DFT results

| Compound | Space group | Case | Functional | Result |
|---|---|---|---|---|
| (110) CuFe2Hf3 surface | #123 | 8.7 Å thick layer | DFT-r2SCAN | work function 4.2 eV |
| (100) Cl2Fr4O surface | #139 | 14.5 Å thick layer | DFT-r2SCAN | calculated band gap 0.7 eV |
| Hf2NbCN2 | I4mm | - | PBEsol+DMFT | largest persistent d-electron local moment in the paramagnet 0.123 μB; largest equal-time local magnetic moment of any d shell 1.619 μB; quasiparticle mass enhancement 1.070 |
| Cu2HgS4Si | #31 | Sb on the S site (site 3 of 3), 1-in-16 replacement | DFT-HSE06 | calculated largest energy gap near the Fermi level 0.806 eV; calculated energy of the lowest unoccupied state relative to the highest occupied state 0.806 eV; net spin magnetisation per cell 1 μB; maximum local spin moment 0.224 μB |